Computed values

A-type La2O3, Vac_La–Vac_O center, charge -2, spin 1/2, on the O site with 4 La at a mean 2.39 Å, about Cs symmetry, nucleus: La with 6 O at 2.35 to 2.66 Å, 4.02 Å from the atom with the most spin, mean of 2 alike by DD-PBE0 on HSE06 geometries (remark: the isotropic part lacks core polarization) → isotropic HFCC for lanthanum-139 265 MHz, ¹³⁹La dipolar hyperfine term A_dip (A∥ = A_iso + 2A_dip) 25.6 MHz